Calculated properties

PET-OMat-S (machine-learned potential) gives CrAgS2 (R3m, No. 160) (+2% biaxial strain in the (0001) plane, other dimensions held) a lowest optical phonon at the zone centre (negative if imaginary) of 17.81 cm⁻¹.